When the recoil ejection of AlF from the surface of AlN(0001), with NH2 on three in four of the top Al atoms and NH3 on the rest, then modified (NH2 replaced by F: 1.0 per nm²) (kick along the outward normal to the group AlF as a whole, which has 3 Al-N bonds to the surface and whose Al lies 2.52 Å below the highest atom, 1.00 nm² cell at 0 K, one trajectory after a recoil of 15.69 eV, the departing fragment being the kicked atoms with any ligands that hung on them, less any that have broken away) is calculated with r²SCAN molecular dynamics (remark: may be off, as the trajectory didn't conserve energy well), the m_sph of the departing fragment at t = 6.7 fs is 0.00 Bohr magnetons, the m_sph of the departing fragment at t = 13.72 fs is 0.00 Bohr magnetons, the m_sph of the departing fragment at t = 21.63 fs is 0.00 Bohr magnetons, the m_sph of the departing fragment at t = 33.61 fs is 0.00 Bohr magnetons, the m_sph of the departing fragment at t = 48.61 fs is 0.28 Bohr magnetons and the m_sph of the departing fragment at t = 66.61 fs is 0.24 Bohr magnetons.

We ran PBEsol ΔSCF on r²SCAN+rVV10 geometries on a Si atom (bonded to 2 H and 2 N, and to O of the surface) of intact adsorbed SiH2(NHtBu)2 on a-InGaZnO₄ (6.9 OH/nm²) (surface concentration Γ = 0.43 nm⁻²) (remark: not checked against measurements; one small patch, and a learned potential made the glass; the surface is metastable, as it has a lower form; a bond of the surface opens) and found that its core-level Si 2p3/2 binding-energy shift (relative to Si bonded to 2 H and 2 N in gaseous SiH2(NHtBu)2) is -0.83 eV.

We ran harmonic transition-state theory on optB88-vdW//rev-vdW-DF2 on the reaction Al(acac)(CH3)* → Al(acac)* + CH3* on Rh(100) (acac: acetylacetonate) (remark: the same calculation in rev-vdW-DF2 missed its lab check on barriers) and found that its log10 of the forward rate constant in s⁻¹ at 200 °C is 3.8, its log10 of the forward rate constant in s⁻¹ at 300 °C is 5.3, its log10 of the forward rate constant in s⁻¹ at 400 °C is 6.3 and its 300 °C reverse rate constant per site at unit coverages, log10(k/s⁻¹) is 8.7.

When a fluorine interstitial (Fᵢ) in tetragonal magnesium zinc selenide (MgZnSe₂) (P4̄m2, tetragonal) (ordered phase of the alloy) is calculated with HSE06 (remark: a lower state may be missing; this method missed its lab check), the most positive stable charge is 1 e and the minimum stable charge q_min is -1 e.

We ran LDA on a 5-layer stack of InSe in AbbA BccB CaaC BccB AbbA stacking (site letters run upward through the stack, cations lowercase and anions uppercase) (remark: not checked against measurements) and found that its Δz between the facing atomic planes of layers 1 and 2 (bottom layer = 1) is 2.869 Å, its Δz between the facing atomic planes of layers 2 and 3 (bottom layer = 1) is 2.870 Å, its Δz between the facing atomic planes of layers 3 and 4 (bottom layer = 1) is 2.870 Å and its Δz between the facing atomic planes of layers 4 and 5 (bottom layer = 1) is 2.869 Å.

When gaseous ZnMe(vinyl) (name: methyl(vinyl)zinc) is calculated with binary-encounter-Bethe (BEB) theory on G0W0 levels//ωB97X-D3(BJ) (remark: not checked against measurements), the total electron impact ionisation cross-section at 10 eV is 0.0440 Å², the total electron impact ionisation cross-section at 12 eV is 0.657 Å², the total electron impact ionisation cross-section at 15 eV is 1.91 Å², the total electron impact ionisation cross-section at 20 eV is 4.34 Å², the total electron impact ionisation cross-section at 30 eV is 7.86 Å² and the total electron impact ionisation cross-section at 50 eV is 10.8 Å².

We ran PBEsol on HSE06 geometries on Ti on Zr's site next to interstitial O in monoclinic ZrO2 (P21/c) (charge +1, spin 1/2, about C1 symmetry, nucleus: O with 3 Zr at 2.05 to 2.15 Å and 1 O at 2.36 Å, 2.36 Å from the atom with the most spin) and found that its isotropic ¹⁷O hyperfine constant A_iso is -15.2 MHz, its axial component of the ¹⁷O hyperfine tensor, (A∥ − A_iso)/2 is -15.1 MHz, its electric quadrupole interaction constant eQV_zz/h of O-17 is 0.93 MHz and its Voronoi spin population of the atom is 0.094 electrons.

When gold replacing hafnium (Au_Hf) in 1T-HfS₂ (P3̄m1, trigonal) is calculated with G0W0 from r²SCAN + r²SCAN+rVV10 relaxation energies (remark: spin-orbit coupling matters here, and is left out; a charge may not be stable; less sure for a partly filled d or f shell; not converged with the cell's size; not checked against measurements), the (-/0) CTL above the VBM is 0.75 eV.

When the gas-phase dissociative ionization e⁻ + MgCpCl → MgCl + Cp⁺ + 2 e⁻ is calculated with r²SCAN-D4//ωB97X-D3(BJ) (remark: not checked against measurements), the 0 K thermochemical threshold energy is 11.64 eV.

We ran rev-vdW-DF2 on the reaction CoH(PF₃)₄(g) + 4 SiH₃Cl(g) → CoSi₂(cr) + 4 PF₃(g) + 2 SiCl₂(g) + 13/2 H₂(g) (remark: this method missed its lab check, putting depositions too far uphill) and found that its reaction energy (electronic) is 2.92 eV, its ΔG at 200 °C with each gas at 1 bar is -2.42 eV, its ΔG at 300 °C with each gas at 1 bar is -3.41 eV and its ΔG at 400 °C with each gas at 1 bar is -4.40 eV.

When the band of the torsion of OH bonded to Hf (mixed with the Hf-O stretch of OH bonded to Hf; one mode per cell) at the reacting site before the step O-H* + GaEt3 → O-GaEt2* + C2H6 on HfO₂(1̄11) (monoclinic, hydroxylated, terminal OH 2.3/nm², bridging OH 2.3/nm²) (in-plane cell area of 1.3 nm²) is calculated with PBEsol (remark: not checked against measurements), the IR intensity per cell with the field normal to the surface is 39 km/mol.

When a surface O atom (bonded to H and Zn; accepting an H bond from O; 0.6 Å above the adsorbate-free surface's top heavy atom) beside the adsorbed product of the step O-SnMe3* + H2O → O-SnMe2(OH)* + CH4 (earlier: SnMe4 binds at O-H and loses Me as CH4) on hydroxylated wurtzite ZnO(0001) surface with 5.6 OH per nm² in bridge sites (surface concentration Γ = 0.92 nm⁻²) is calculated with HSE06 ΔSCF on r²SCAN+rVV10 geometries (remark: its lab check passed, but had no case like this; the slab has an unscreened polarization field; the slab's own field lowers the top's lines by roughly 0.2 eV against the substrate's; the product may have lower forms), the O 1s BE (vs. E_vac of the adsorbate-free surface, one-point calibration to experiment) is 534.07 eV and the E_B(O 1s) − E_B(substrate O 1s) is 0.95 eV.

We ran RPBE//rev-vdW-DF2 on the reaction CH3CH2OH* → CH3CHOH* + H* on Ir(111) precovered with 1.9 (EtCp) per nm² (1.61 nm² cell) and found that its activation energy from the adsorbed reactant is 0.82 eV and its activation energy of the reverse reaction from the separately adsorbed products is 0.92 eV.

When a palladium interstitial (Pdᵢ) in tetragonal titanium tantalum nitride (TiTaN₂) (I4₁/amd, tetragonal) (ordered phase of the alloy) is calculated with RPBE on r²SCAN geometries (remark: not checked against measurements), the solution energy of Pd relative to bulk Pd is 8.38 eV.

When cobalt cluster (n = 2) on a bare IrO₂(110) substrate (non-reacted adsorption configuration) is calculated with r²SCAN+rVV10 (remark: this method missed its lab check; the thin slab distorts), the heaped or upright form energy, taken relative to the flat-lying form is 2.80 eV.

When calcium replacing aluminum neighboring a copper interstitial (Ca_Al–Cuᵢ) in alpha-Al₂O₃ (charge +2, spin 1, about C1 symmetry, nucleus: O with 1 Cu at 1.87 Å, 3 Al at 1.88 to 2.10 Å and 1 Ca at 2.33 Å, 1.87 Å from the atom with the most spin) is calculated with DD-PBE0 on HSE06 geometries, the isotropic ¹⁷O hyperfine constant A_iso is -20.1 MHz, the axial component of the ¹⁷O hyperfine tensor, (A∥ − A_iso)/2 is -17.7 MHz, the electric quadrupole interaction constant eQV_zz/h of O-17 is -3.92 MHz and the Voronoi spin population of the atom is 0.187 electrons.